Within optB88-vdW//rev-vdW-DF2, cyclo[CH(CH(CH3)2)CH2CH2CH(CH3)CH2CH2] adsorbed on Ru(10-15) (remark: the same calculation in rev-vdW-DF2 missed its lab check) is found to have an adsorption energy, with more negative values meaning stronger binding of -1.41 eV and a ΔE_f [CH₄(g)/H₂(g) reference] of 4.82 eV.